DFT results

Crystal & Symmetry & Case & Method & Remark & Result \\
\hline
reaction of adsorbed CH with adsorbed O to form adsorbed OH and adsorbed C on Mo(321) & - & - & r²SCAN+rVV10//rev-vdW-DF2 & not checked against measurements & reaction energy (each species adsorbed separately) 0.60 eV \\
baddeleyite-type hafnium oxide & - & gold-for-hafnium substitution, in the q = +1 charge state & r2SCAN & - & Bader charge of O (one atom 3.4 Å from the defect's centre) -1.29 e; Bader charge of Hf (mean over 2 atoms 3.6 Å from the defect's centre) 2.66 e; Bader charge of O (one atom 3.6 Å from the defect's centre) -1.29 e; Bader charge of O (one atom 4.3 Å from the defect's centre) -1.33 e \\
gaseous OsO2Cl & - & name: chlorodioxoosmium & ωB97M-V//ωB97X-D3(BJ) & not checked against measurements & vertical ionization energy 10.21 eV; adiabatic ionization energy 10.00 eV; vertical electron affinity 2.68 eV; adiabatic electron affinity 2.88 eV; anion vertical detachment energy 3.10 eV \\
B2 nickel monoaluminide & - & hafnium-for-aluminum substitution & r2SCAN & not checked against measurements & relaxation volume 9.3 Å³; slope of the formation energy with tensile biaxial strain in the (001) plane -74 meV/%; slope of the formation energy with tensile strain under uniaxial stress along [100] -23 meV/% \\
β-ZrF4 (-111) surface & - & top Zr atom (originally bonded to 6 F) carrying 1 py (py = pyridine), in-plane supercell area: 1.80 nm2 & r²SCAN+rVV10 & a state may be metastable & Bader charge of the Zr atom 2.86 e; total Bader charge of the ligands 0.16 e; outward displacement of the Zr atom 0.13 Å; length of the Zr atom's shortest bond to the surface 2.06 Å; number of the Zr atom's remaining bonds to the surface 5 \\
Si on Mo's site in free-standing monolayer 2H-MoSe2 & - & - & HSE06 & such sites, shapes and spins missed their lab check & Bader charge of the Si atom (charge -1) 1.86 e; net spin moment (charge -2) 0.0 μB; distance from the Si atom to its nearest neighbour, Se (charge -2) 2.45 Å; Bader charge of the Si atom (charge -2) 1.82 e \\
NiCp2 adsorbed on Si-terminated NiSi2(111) & - & - & optB88-vdW//rev-vdW-DF2 & the same calculation in rev-vdW-DF2 missed its lab check on binding energies & harmonic free energy of adsorption at 10 Pa (200 °C) 0.22 eV; harmonic free energy of adsorption at 10 Pa (300 °C) 0.51 eV; harmonic free energy of adsorption at 10 Pa (400 °C) 0.81 eV \\
low-density non-crystalline InGaZnO4 (mass density 4.75 g/cm³) & - & In atom (neighbours O at 2.09, 2.09, 2.14, 2.15 and 2.20 Å; nearest metal Ga at 2.79 Å; 4.57 Å from the defect) at an O vacancy (charge +1; the missing O was bonded to 1 In and 2 Ga; nearest metals Ga at 1.9 Å, In at 2.2 Å, Ga at 2.6 Å, Zn at 3.2 Å and Zn at 3.3 Å) & LAK on r²SCAN geometries & a learned potential made the glass; this form is never the stable one in HSE06 & net s spin on the atom (in its PAW sphere) 0.005 electrons; net p spin on the atom (in its PAW sphere) 0.003 electrons; net d spin on the atom (in its PAW sphere) 0.001 electrons \\
dopant–vacancy pair (La on the Hf site, O vacancy) at the head-to-tail 90° (011) domain wall in the Pca21 phase of HfO2 & - & a twin that exchanges b and c, by the operation (a,c,b), charge +1, defect at (0.5, 0, 0.5) and (0.25, -0.25, 0.75) of the non-polar parent's cell, 3-fold O site, one defect per 74 Å² of wall, wall moving with oxygen staying in its cation tetrahedron & PBEsol on r²SCAN+rVV10 geometries & not checked against measurements; the periodic cell distorts the wall's potential step; the wall slides freely from some places; only estimated from the clean wall's barrier; uncorrected for its images' field, which can attract the wall & highest overall climb for the wall to pass the defect (easier direction) 0.916 eV; highest overall climb for the wall to pass the defect (harder direction) 1.187 eV \\
the reaction Ru(C2H5)Cp(CO)2* → Ru(C2H4)Cp(CO)2* + H* on Ru(0001) precovered with 10.1 O per nm² & - & 1.59 nm² cell & harmonic transition-state theory on RPBE//rev-vdW-DF2 & may be too fast, as any rise to the separated fragments isn't counted; the reactant is unbound in this method, so this means little & log10 of the forward rate constant in s⁻¹ (200 °C) 13.0; log10 of the forward rate constant in s⁻¹ (300 °C) 13.1; log10 of the forward rate constant in s⁻¹ (400 °C) 13.1 \\
B4C (boron carbide) & Cm & fluorine-for-carbon substitution, site 2a, first coordination shell 4 × B, average site–B distance 1.56 Å & DD-RSH-CAM & - & distance from the F atom to its nearest neighbour, B (charge +1) 1.46 Å; displacement of the F atom from the lattice site (charge +1) 0.70 Å; distance from the F atom to its nearest neighbour, B (charge -1) 1.32 Å; displacement of the F atom from the lattice site (charge -1) 0.99 Å \\
the aqueous cleavage of the P-O bond of PO(OH)2-OSi(OH)3 (a cluster model of phosphosilicate glass) by HF & - & 3 further explicit waters, etchant at 1 mol/L, an alternative to the lowest path found, associative path & r²SCAN-D4/SMD//B3LYP-D4 & this method missed its lab check & Gibbs energy barrier at 25 °C (largest rise from the reactants or any minimum reached first) 108.2 kJ/mol \\
Hf0.5Zr0.5O2:(La,Nb) in the polar Pca2₁ phase, on 12.5% and 12.5% of cation sites respectively & - & σ = 0, Hf12Zr12La4Nb4O64 SQS (one configuration), homogeneous P reversal through Pbcm, O anions traversing the metal planes & PBEsol & not checked against measurements & switching barrier 111.8 meV per formula unit; energy of the reversed state relative to the start, with the dopants left in place 3.7 meV per formula unit; spontaneous polarization (half the charge switched along c) 69.6 μC/cm² \\
CH3NCH2* dissociation to CH3NCH* + H* at the (110) surface of tungsten & - & - & rev-vdW-DF2 & - & C-H distance in the transition state (breaking bond) 1.63 Å; magnitude of the transition state's imaginary frequency (rigid slab) 830 cm-1; net Bader charge on the adsorbate in the transition state -1.07 e; zero-point correction to the forward barrier -0.11 eV \\
gaseous Al(O2CH)3⁺ & - & doublet, rearranged, cation of: tris(formato)aluminium & ωB97X-D3(BJ) & - & zero-point energy 1.993 eV \\
TaCl5* + NH2* formation from Ta(NH2)Cl5* on the (10-11) plane of ε-TaN with a terminating N layer & - & - & r²SCAN+rVV10//rev-vdW-DF2 & this method puts whole depositions too far uphill & reaction energy (each species adsorbed separately) -2.64 eV \\
dissociative (e,2e) reaction of gas-phase ReOCl2 leading to neutral ReCl2 and the O⁺ ion & - & - & B2GP-PLYP-D3(BJ)//ωB97X-D3(BJ) & not checked against measurements & thermochemical threshold energy at 0 K 20.47 eV \\
anatase TiO2 with 4 Ga for Ti and 2 O vacancies in 8 formula units & - & lowest arrangement found, stress-free, space group P1, the ideal anatase cell's axes a ≤ b, single domain at 0 K and fixed strain & LDA & the same calculation in r2SCAN+rVV10 missed its lab check; the anatase cell is probably only metastable; the anatase cell is partly reconstructed & lowest principal static permittivity 13.0; middle principal static permittivity 18.5; highest principal static permittivity 22.2 \\
Hf0.5Zr0.5O2:(Al,Ta) in the polar Pca2₁ phase, on 6.25% and 6.25% of cation sites respectively & - & σ = 0, Hf14Zr14Al2Ta2O64 SQS (one configuration), monodomain, direction 1 = longest axis, direction 3 = +P defined from the fluorite structure & LDA & not checked against measurements & elastic constant C44 86 GPa; elastic constant C55 87 GPa; elastic constant C66 124 GPa \\
CH2CH(CH2)O* dissociation to CH2CH(CH)O* + H* at the (211) surface of iridium & - & - & r²SCAN+rVV10//rev-vdW-DF2 & the same calculation in rev-vdW-DF2 missed its lab check & activation barrier from the adsorbed reactant 0.61 eV \\
initially bare β-Si3N4(10-10), after adsorbing 6.0 Cl per nm² & - & 1.32 nm² cell & r²SCAN+rVV10 & a rebuilt layer, which a real surface needn't reach & mean Bader charge before the modification (surface N bonded to 1 Cl of the added atoms) -2.28 e; mean Bader charge after the modification (surface N bonded to 1 Cl of the added atoms) -1.69 e; mean length of the intact back bonds to Si before the modification (surface N bonded to 1 Cl of the added atoms) 1.614 Å; mean length of the intact back bonds to Si after the modification (surface N bonded to 1 Cl of the added atoms) 1.735 Å \\
wurtzite Al0.67Sc0.33N with Mg on 2.08% of the cation sites and O on 2.08% of the anion sites & - & stress-free, one quasi-random Al31Sc16MgN47O cell, single domain & r2SCAN & the same calculation in r2SCAN+rVV10 missed its lab check & piezoelectric constant d33 23.2 pm/V; piezoelectric constant d31 -8.4 pm/V; piezoelectric constant d15 -2.2 pm/V; piezoelectric constant d33,f of a clamped film (along c) 12.43 pm/V \\
reaction Ti(Cp)* + H* → Ti* + CpH* on Al-terminated Al3Ti(110) & - & - & r²SCAN+rVV10//rev-vdW-DF2 & the same calculation in rev-vdW-DF2 missed its lab check; the saddle is only one stage's, and another may be higher; DFT didn't follow the whole path & activation barrier from the separately adsorbed reactants 3.07 eV \\
gas-phase reaction SbBr3 + HF → SbFBr2 + HBr & - & - & r²SCAN-D4//PBE0-D3(BJ) & not checked against measurements; the barrier from the reactants' complex may be much higher & activation enthalpy at 298 K (one step, from separated reactants) 41.1 kJ/mol \\